crystal  space group  system  theory  result
Si2Sn  Cm, monoclinic  +3.6% uniaxial strain along [100]  GFN1-xTB (tight binding)  E_strained − E_unstrained 9.013 meV/atom; tension-positive uniaxial stress 3.240 GPa
gamma-AlTi  P4/mmm, tetragonal  -  GGA-PBEsol  ρλ perpendicular to the c-axis 8.126 10⁻¹⁶ Ω m²; c-axis resistivity scaling figure of merit (ρ0λ) 10.19 10⁻¹⁶ Ω m²
AsGa4PSb2  Pm, monoclinic  +2.4% uniaxial strain along [100], other dimensions held  PBE+D3  E_strained − E_unstrained 4.210 meV/atom; tension-positive uniaxial stress 2.115 GPa
AlNaSi  P4/nmm, tetragonal  -  vdW-DF-cx  N(E) within ~0.2 eV of EF 0.135 states/eV per atom
Li4AgBr5  I4/mmm  at 0.5 GPa  optB88-vdW  electron effective mass m* 0.38 mₑ
AlInSb2  R3m, rhombohedral  at 2 GPa  PET-MAD-S 1.6+D3(BJ) (machine-learned potential)  cell volume per atom 30 Å³ per atom
Al3Ga2InP6  Pm, monoclinic  +0.5% biaxial strain in the (010) plane  GLLB-SC  theoretical electronic band gap 2.6 eV
Se2TaTe2W  P3m1, trigonal  -  optB88-vdW  cell volume per atom 25 Å³ per atom